Calculated properties

We ran LDA on the (1 0 0) orthorhombic Ta2Al3 surface (Fdd2, orthorhombic) (9.1 Å thick film) (remark: doubtful: it includes the strain energy of another functional's geometry) and found that its surface formation energy is 1.89 J m-2.

When a lead dopant on an indium site (Pb_In) in tetragonal AgCd2InS4 (I-42m, tetragonal) (1/5 substitution) is calculated with LDA (remark: doubtful: it includes the strain energy of another functional's geometry), the energy of substitution is 1.42 eV.

We ran PBEsol on the (110) surface of RuCuZn2 (Fm-3m) (6.2 Å film) and found that its work function is 4.90 eV.

When a (110)-cut slab of NbPt2 (about 10 Å thick, with titanium in place of the outermost niobium) is calculated with PBEsol, the D(E) averaged from about 0.2 eV below to about 0.2 eV above E_F is 0.563 states/eV per atom.